Task: estimate the G0W0@ωB97X-D3(BJ)//ωB97X-D3(BJ) result for gaseous TiCl3(hfac) (name: trichloro(hexafluoroacetylacetonato)titanium) (remark: not checked against measurements).
Answer: electron binding energy of occupied level 1, numbered downward from the highest with degenerate levels taken together 10.8 eV, electron binding energy of occupied level 2, numbered downward from the highest with degenerate levels taken together 11.4 eV, electron binding energy of occupied level 3, numbered downward from the highest with degenerate levels taken together 11.8 eV, electron binding energy of occupied level 4, numbered downward from the highest with degenerate levels taken together 12.1 eV, electron binding energy of occupied level 5, numbered downward from the highest with degenerate levels taken together 12.3 eV and electron binding energy of occupied level 6, numbered downward from the highest with degenerate levels taken together 12.8 eV

Q: What does G0W0@ωB97X-D3(BJ)//ωB97X-D3(BJ) give for gaseous B(SiH3) (name: (silyl)boron) (remark: a structure keeps a stray imaginary mode)?
A: The electron binding energy of occupied level 1, numbered downward from the highest with degenerate levels taken together is 8.6 eV, the electron binding energy of occupied level 2, numbered downward from the highest with degenerate levels taken together is 13.1 eV, the electron binding energy of occupied level 3, numbered downward from the highest with degenerate levels taken together is 14.4 eV and the electron binding energy of occupied level 4, numbered downward from the highest with degenerate levels taken together is 18.7 eV.

Task: estimate the G0W0@ωB97X-D3(BJ)//ωB97X-D3(BJ) result for gaseous PS2 (name: phosphorus disulfide) (remark: not checked against measurements).
Answer: electron binding energy of occupied level 1, numbered downward from the highest with degenerate levels taken together 9.4 eV, electron binding energy of occupied level 2, numbered downward from the highest with degenerate levels taken together 9.8 eV, electron binding energy of occupied level 3, numbered downward from the highest with degenerate levels taken together 10.3 eV, electron binding energy of occupied level 4, numbered downward from the highest with degenerate levels taken together 12.3 eV, electron binding energy of occupied level 5, numbered downward from the highest with degenerate levels taken together 12.6 eV and electron binding energy of occupied level 6, numbered downward from the highest with degenerate levels taken together 12.9 eV

Q: What does G0W0@ωB97X-D3(BJ)//ωB97X-D3(BJ) give for gaseous P2H4 (name: diphosphane)?
A: The electron binding energy of occupied level 1, numbered downward from the highest with degenerate levels taken together is 9.8 eV, the electron binding energy of occupied level 2, numbered downward from the highest with degenerate levels taken together is 10.3 eV, the electron binding energy of occupied level 3, numbered downward from the highest with degenerate levels taken together is 12.5 eV, the electron binding energy of occupied level 4, numbered downward from the highest with degenerate levels taken together is 14.1 eV and the electron binding energy of occupied level 5, numbered downward from the highest with degenerate levels taken together is 19.1 eV.